Computed values

Within transition-state theory on optB88-vdW//r²SCAN+rVV10, bis(ethylbenzene)molybdenum adsorbed on amorphous InGaZnO4 surface bearing 6.9 OH groups per nm² (in-plane cell area 1.16 nm²) (remark: not checked against measurements; an electron probably moves on adsorption; one patch of a glass that a learned potential made; the slab has a lower form) is found to have a kB T² d ln k_des/dT for molecular desorption at 250 °C of 1.47 eV, a log10 of the rate constant for non-dissociative desorption in s⁻¹ at 150 °C of 0.6, a log10 of the rate constant for non-dissociative desorption in s⁻¹ at 250 °C of 4.0, a log10 of the rate constant for non-dissociative desorption in s⁻¹ at 350 °C of 6.2 and a log10 of the rate constant for non-dissociative desorption in s⁻¹ at 450 °C of 7.9.
Within transition-state theory on rev-vdW-DF2//r²SCAN+rVV10, tetrakis(dimethylamido)hafnium adsorbed on a full inhibitor layer of aniline (bound by aniline → aniline*; 1.3 per nm²), less one molecule per cell, on Ir(111) (clean surface) (in-plane cell area 1.59 nm²) (remark: not checked against measurements; with estimated vibrations) is found to have a kB T² d ln k_des/dT for molecular desorption at 250 °C of 2.48 eV, a log10 of the rate constant for non-dissociative desorption in s⁻¹ at 150 °C of -5.0, a log10 of the rate constant for non-dissociative desorption in s⁻¹ at 250 °C of 0.7 and a log10 of the rate constant for non-dissociative desorption in s⁻¹ at 350 °C of 4.5.
Within transition-state theory on r²SCAN+rVV10, bis(ethylcyclopentadienyl)ruthenium adsorbed on a full inhibitor layer of 1,3-diisopropylimidazol-2-ylidene (bound by IiPr → IiPr*; 1.3 per nm²) on bare Cu(111) (1.48 nm² cell) (remark: not checked against measurements; with estimated vibrations) is found to have a kB T² d ln k_des/dT for molecular desorption at 250 °C of 0.69 eV, a log10(ν_des / s⁻¹) for desorption of the intact molecule at 250 °C of 18.2, a log10 of the rate constant for non-dissociative desorption in s⁻¹ at 150 °C of 10.0, a log10 of the rate constant for non-dissociative desorption in s⁻¹ at 250 °C of 11.6 and a log10 of the rate constant for non-dissociative desorption in s⁻¹ at 350 °C of 12.6.
Within transition-state theory on r²SCAN+rVV10, HfCl4 adsorbed on a full inhibitor layer of butanal (bound by butanal → C4H7O* + ½ H2; 5.4 per nm²), less one molecule per cell, on bare Pt(111) (1.67 nm² cell) (remark: not checked against measurements; the reference layer relaxed to a lower form; with estimated vibrations) is found to have a kB T² d ln k_des/dT for molecular desorption at 250 °C of 1.33 eV, a log10(ν_des / s⁻¹) for desorption of the intact molecule at 250 °C of 17.2, a log10 of the rate constant for non-dissociative desorption in s⁻¹ at 150 °C of 1.3, a log10 of the rate constant for non-dissociative desorption in s⁻¹ at 250 °C of 4.3 and a log10 of the rate constant for non-dissociative desorption in s⁻¹ at 350 °C of 6.4.
Within transition-state theory on optB88-vdW//r²SCAN+rVV10, tetrakis(dimethylamido)hafnium adsorbed on a full inhibitor layer of (dimethylamino)dimethyl(3,3,3-trifluoropropyl)silane (bound by SiMe2(C2H4CF3)(NMe2) + H* → SiC5H10F3* + C2H7N; 1.7 per nm²) on amorphous HfO2 surface bearing 6.7 OH groups per nm² (in-plane cell area 1.19 nm²) (remark: not checked against measurements; one patch of a glass that a learned potential made; with estimated vibrations) is found to have a kB T² d ln k_des/dT for molecular desorption at 250 °C of 0.93 eV, a log10 of the rate constant for non-dissociative desorption in s⁻¹ at 150 °C of 7.9, a log10 of the rate constant for non-dissociative desorption in s⁻¹ at 250 °C of 10.1 and a log10 of the rate constant for non-dissociative desorption in s⁻¹ at 350 °C of 11.5.
MoCl5 adsorbed on a full inhibitor layer of iodoethane (bound by EtI → C2H5* + I*; 1.7 per nm²) on bare TiN(100) surface (in-plane cell area 1.78 nm²) was studied in transition-state theory on r²SCAN+rVV10 (remark: not checked against measurements; its electronic state is in doubt; the inhibitors move aside, over an unknown barrier; with estimated vibrations), where its kB T² d ln k_des/dT for molecular desorption at 400 °C equals 5.37 eV, its log10(ν_des / s⁻¹) for desorption of the intact molecule at 400 °C equals 19.3, its log10 of the rate constant for non-dissociative desorption in s⁻¹ at 250 °C equals -32.5, its log10 of the rate constant for non-dissociative desorption in s⁻¹ at 400 °C equals -21.0 and its log10 of the rate constant for non-dissociative desorption in s⁻¹ at 550 °C equals -13.6.
Within transition-state theory on optB88-vdW//r²SCAN+rVV10, tetrakis(dimethylamido)hafnium adsorbed on a full inhibitor layer of butylphosphonic acid (bound by BuPO3H2 + OH* → PC4H10O3* + H2O; 3.4 per nm²) on amorphous MoO3 with 4.1 OH per nm² (a model of molybdenum's native oxide) (1.46 nm² cell) (remark: not checked against measurements; its electronic state is in doubt; one patch of a glass that a learned potential made; with estimated vibrations) is found to have a kB T² d ln k_des/dT for molecular desorption at 250 °C of 1.35 eV, a log10 of the rate constant for non-dissociative desorption in s⁻¹ at 150 °C of 4.3, a log10 of the rate constant for non-dissociative desorption in s⁻¹ at 250 °C of 7.4 and a log10 of the rate constant for non-dissociative desorption in s⁻¹ at 350 °C of 9.5.
Si(NCO)4 adsorbed on methylated amorphous SiO2 as a model for SiOCH, with 2.8 Si–CH3 nm⁻² and 1.4 OH nm⁻² (in-plane cell area 1.45 nm²) was studied in transition-state theory on r²SCAN+rVV10 (remark: not checked against measurements; one patch of a glass that a learned potential made; the slab may have a lower form), where its kB T² d ln k_des/dT for molecular desorption at 250 °C equals 0.82 eV, its log10(ν_des / s⁻¹) for desorption of the intact molecule at 250 °C equals 19.5, its log10 of the rate constant for non-dissociative desorption in s⁻¹ at 150 °C equals 9.7, its log10 of the rate constant for non-dissociative desorption in s⁻¹ at 250 °C equals 11.6 and its log10 of the rate constant for non-dissociative desorption in s⁻¹ at 350 °C equals 12.8.